DFT-PBEsol run on monoclinic ZrMoWTiO8 (space group Pm) finished: net magnetization = 0.1 Bohr magnetons per atom